Calculated properties

| formula | symmetry | system | functional | remark | E_surf [J m⁻²] | measured |
|---|---|---|---|---|---|---|
| (010) ScNbSi4 surface | Amm2 | 5.5 Å film | PBE | - | 1.83 | - |
| (010) PbCrO4 surface | Cmmm | 6.7 Å film | PET-OMat-S (machine-learned potential) | - | 0.41 | - |
| (11-20) Al5P3Sb2 surface | R3m | 6.1 Å film | optB88-vdW | doubtful: it includes the strain energy of another functional's geometry | 0.85 | - |
| (110) L21 Ru2FeSn surface | - | 6.5 Å film | MACE-MPA-0 (machine-learned potential) | - | 1.64 | - |
| (001) body-centered cubic Mo surface | - | 9.4 Å film | LDA | doubtful: it includes the strain energy of another functional's geometry | 3.60 | Mo (Im-3m): mean surface energy = 1.96 J/m² (solid-vapor, at the melting point) |
| (11-20) In2CS surface | P3m1 | 5.7 Å film | r²SCAN+SOC | doubtful: it includes the strain energy of another functional's geometry | 0.95 | - |
| (100) V3B2 surface | P4/mbm | 11.5 Å film | PET-OMAD-S (machine-learned potential) | - | 3.96 | - |
| HfTaC2 | R-3m | (11-20) surface, 9.7 Å film | rev-vdW-DF2 | doubtful: it includes the strain energy of another functional's geometry | 3.92 | - |
| (11-20) Si2CGe surface | R3m | 8.5 Å film | PBE+D3(BJ) | doubtful: it includes the strain energy of another functional's geometry | 0.63 | - |
| (110) CsCl-type LiPb surface | - | 7.4 Å film | PBE | doubtful: it includes the strain energy of another functional's geometry | 0.42 | - |
| (100) Pt2GeSi surface | Pmn2_1 | 5.5 Å film | PBEsol | doubtful: it includes the strain energy of another functional's geometry | 1.62 | - |
| MnP-type PtGe | Pnma | (100) surface, 8.7 Å film | LDA | doubtful: it includes the strain energy of another functional's geometry | 1.88 | - |